Computed values

- monoclinic IrAsTe (#14): SCAN+rVV10 (remark: doubtful: it includes the strain energy of another functional's geometry) formation energy -0.53 eV per atom